{"compound": "Ag14AuGa", "space_group": "Amm2, orthorhombic", "system": "Mössbauer hyperfine parameters of 197Au", "method": "r2SCAN", "Au quadrupole splitting [mm/s]": 0.59, "principal EFG component Vzz at the Au site [×10²¹ V/m²]": 4.84, "η of the EFG at Au": 0.98}